When LaAlTa₂O₈ in Imm2, no. 44 is calculated with MACE-MPA-0 (machine-learned potential) (remark: without LO-TO splitting), the ω_max(Γ) is 825 1/cm.